DFT results

RPBE on r2SCAN+rVV10 geometries gives one Sn atom on free-standing monolayer 1H-MoS2 with Re in place of one Mo (remark: not checked against measurements; a trap on the path costs more to leave) a ΔE‡ for passage through the sheet, relative to the landing site of 5.59 eV. r2SCAN ΔSCF on r2SCAN+rVV10 geometries gives a surface Hf atom (bonded to 6 O, and to O of the adsorbate; 1.4 Å below the adsorbate-free surface's top heavy atom; one of 2 alike) beside the adsorbed product of the step CCTBA → CO* + C11H10Co2O5* (CCTBA dissociates at its Co-C bond) on clean (-111)-oriented monoclinic HfO₂ surface (coverage 0.76 per nm²) (remark: its lab check passed, but had no case like this; the product may have lower forms; less sure for a transition metal in a compound) a Hf 4f7/2 binding energy shift relative to the substrate peak of 0.13 eV, an initial-state contribution to the Hf 4f7/2 core-level shift relative to the substrate peak of 0.11 eV and a ΔBE_final(Hf 4f7/2) vs. substrate peak of 0.02 eV. HSE06 on r2SCAN geometries predicts that an In atom (neighbours O at 2.08, 2.08, 2.16 and 2.29 Å; H at 1.81 Å; nearest metal In at 2.99 Å; 1.81 Å from the defect) at an O vacancy with one H 2.7 Å away (charge 0; as H on metal; the missing O was bonded to 3 In; the metals nearest to the vacant site are In at 1.7 Å, Zn at 2.4 Å, In at 2.5 Å, Zn at 2.5 Å and Zn at 3.2 Å) in amorphous In-Zn-O with In:Zn = 2:1 (remark: not checked against measurements; a learned potential made the glass; the structure isn't a minimum in HSE06; it may ionize in a larger cell; this method's Ga and In couplings were 30 to 70% too small in two measured radicals; the isotropic part lacks core polarization; this form is never the stable one in HSE06) has an a_iso(¹¹⁵In) of -133 MHz, a ¹¹⁵In hyperfine interaction along the principal axis of weakest coupling of -113 MHz, a middle eigenvalue of the In-115 hyperfine matrix (ordered by magnitude) of -141 MHz and a principal value of A(¹¹⁵In) with the largest magnitude of -147 MHz. rev-vdW-DF2 with spin-orbit coupling predicts that a bilayer of GaSe-type Ga2SSe (S-Ga-Ga-Se from the bottom) on PtSe2 in AbC BccB stacking (sites lettered from the bottom, anions in capitals, strained to a common lattice) (remark: not checked against measurements) has a valence band edge Ev relative to the upper vacuum level (at fractional position 0.17 along the line from Γ to K) of -5.327 eV, a fraction of the VBM probability density in layer 1 from the bottom of 88 %, a fraction of the VBM probability density in layer 2 from the bottom of 12 %, a conduction band minimum (CBM) relative to the top-side vacuum level, at 0.48 of the way from Γ to M of -4.205 eV, a share of the CBM partial charge density in layer 1 from the bottom of 94 % and a share of the CBM partial charge density in layer 2 from the bottom of 6 %. DFT-r2SCAN predicts that an O atom (bonded to 1 Ga and 2 Zn at 1.80 to 1.92 Å) in amorphous Ga-Zn-O with Ga:Zn = 2:1 (defect-free, quenched sample 6) (remark: such values missed their lab check; a learned potential made the glass) has a ¹⁷O quadrupolar coupling constant C_Q of 5.71 MHz and an EFG asymmetry parameter η of 0.63. HSE06 on r2SCAN+rVV10 geometries gives 4-layer GaSe with AbbA CaaC AbbA BccB stacking (sites lettered from the bottom, anions in capitals) (remark: not checked against measurements) a difference in mean electrostatic potential at the atomic sites (layer 2 minus layer 1, counted from the bottom) of 23.9 mV, a difference in mean electrostatic potential at the atomic sites (layer 3 minus layer 2, counted from the bottom) of -15.7 mV and a difference in mean electrostatic potential at the atomic sites (layer 4 minus layer 3, counted from the bottom) of -23.6 mV. DFT-r2SCAN predicts that an O atom (bonded to 1 In and 2 Ga; 3.04 Å from the defect) (the lower in shift of 2 such) at an O vacancy holding one H (charge -1; as H on metal; the missing O was bonded to 1 In and 2 Ga; nearest metals Ga at 1.4 Å, Ga at 1.6 Å, In at 2.4 Å, Ga at 2.8 Å and Ga at 3.4 Å) in amorphous In-Ga-O with In:Ga = 1:5 (remark: not checked against measurements; a learned potential made the glass; metals trap two of the electrons, and in HSE06 such forms are almost never as stable as charge +1; without the cell's charged background, about 0.2 eV higher per unit of positive charge; with the core hole its sign may differ) has an initial-state O 1s binding energy relative to the average for oxygen in the defect-free film of -0.15 eV and an initial-state contribution to the O 1s binding energy shift, referenced to the same atom with no defect present of -0.14 eV. optB88-vdW//rev-vdW-DF2 gives TiCl₄ on Si/Ti-terminated Ti₅Si₃(0001) (remark: the same calculation in rev-vdW-DF2 missed its lab check; the program warned about an electronic state) an adsorption energy (negative values indicate binding) of -2.77 eV and a formation energy relative to Ti(s), HCl(g) and H₂(g) of -7.84 eV. BEEF-vdW on rescaled rev-vdW-DF2 geometries predicts that substitutional Rh on the Ta site 0.9 Å below the N-terminated ε-TaN(10-11) surface (remark: the same calculation in rev-vdW-DF2 missed its lab check on pure metals; a host atom moved far off its site) has a formation energy of substitutional Rh on the Ta site (referenced to the elemental solids) of 1.69 eV and a segregation energy E_seg with respect to the same type of site at a depth of 3.3 Å (negative if this site is favoured) of -1.31 eV. HISS gives interstitial H near the Si(001)/Si₂N₂O interface (1.3 Å into the Si from interface 2, bonded to 2 Si at charge +1, bonded to 1 Si at charge -1, Fermi level at the VBM of Si, against H2 molecules) (remark: one site in one model; not checked against measurements) an E_f (q = +1) of -0.06 eV, an E_f (q = 0) of 0.96 eV and an E_f (q = -1) of 1.93 eV. DFT-r2SCAN predicts that a Si-on-Ge substitution next to a Si-on-Ge substitution in rutile GeO₂ (P4₂/mnm) (charge 0) (remark: such values missed their lab check) has an O 1s binding energy shift relative to defect-free bulk in the initial-state approximation (single atom 0.7 Å from the defect centre) of -0.18 eV, a mean O 1s BE shift vs. defect-free bulk in the initial-state approximation (2 atoms 2.1 Å from the defect centre, lower-valued of 2 groups at this distance) of -0.09 eV, an O 1s BE(defective) − BE(pristine), initial state only, single atom, higher-valued of 2 kinds of site at 2.1 Å from the defect centre of -0.03 eV, an O 1s core-electron binding energy shift ΔCEBE referenced to defect-free bulk (initial-state model, mean of 2 atoms at a distance of 2.5 Å from the defect centre) of -0.10 eV, a Ge 2p core-electron binding energy shift ΔCEBE referenced to defect-free bulk (initial-state model, mean of 2 atoms at a distance of 2.6 Å from the defect centre) of 0.05 eV and an O 1s core-electron binding energy shift ΔCEBE referenced to defect-free bulk (initial-state model, mean of 3 atoms at a distance of 2.8 Å from the defect centre) of -0.06 eV. HSE06-D3(BJ)//r2SCAN+rVV10 gives the reaction Y(HCOO)* + F* + HCOOH(g) → Y(HCOO)2* + HF(g) at a top Y atom (originally bonded to 3 O and 3 F) on fluorinated bixbyite Y₂O₃(111) with 3.1 F/nm² (1.94 nm² cell) (remark: not checked against measurements; a state may be metastable) a reaction energy of the ligand uptake step of 0.10 eV. B3LYP-D4/C-PCM predicts that Si-Si bond breaking in SiHF-Si by F⁻/NH₄⁺ in water, edge site, ten-atom Si cage with H termination, (100)-face cluster model (3 further explicit waters, etchant at 1 mol/L, its parts already together, associative path) (remark: this method missed its lab check; B3LYP-D4 and ωB97M-V disagree, so the saddle may be misplaced) has a Gibbs energy change at 25 °C on going from the structure at the foot of the ωB97M-V barrier to the one at its top of 85.6 kJ/mol. HSE06-D3//r2SCAN+rVV10 predicts that CF₂ on the AlN(0001) surface with three F atoms per four top-layer Al (coverage 1.00 per nm², reacted: split into C (on Al and N) and 2 × F (on Al), 2 C-F bonds opened) (remark: not checked against measurements; the slab has an unscreened polarization field; other products may be lower) has an adsorption energy of the reacted state relative to the gas-phase molecule (negative if exothermic) of -4.46 eV. r2SCAN on r2SCAN+rVV10 geometries gives a C atom (bonded to H, O and 2 C) of intact adsorbed iPrOH on bare hexagonal La2O3(0001) (coverage 0.83 per nm²) a C Bader charge (ground state) of 0.55 e. r2SCAN-D4/SMD//B3LYP-D4 gives hydrolysis of the Si–N bond in the silicon nitride cluster model Si(OH)₃-NHSi(NH₂)₃ by water in aqueous solution (3 further explicit waters, in pure water, associative path) (remark: this method missed its lab check) a free energy of the pre-reaction complex with respect to the isolated reactants at 25 °C of -3.2 kJ/mol, a Gibbs free energy of the first transition state (Si-O bond formation and H transfer) relative to the separated reactants at 25 °C of 53.5 kJ/mol, a relative free energy ΔG of the adduct IM1 at 25 °C (separated reactants taken as zero) of 36.3 kJ/mol, a G_rel of the 2nd TS (H transfer, 25 °C, reference: reactants at infinite separation) of 62.2 kJ/mol, a second-intermediate free energy referenced to the free reactants (adduct, 25 °C) of 17.5 kJ/mol and a TS3 free energy vs. free reactants (Si-N bond rupture, 25 °C) of 18.5 kJ/mol.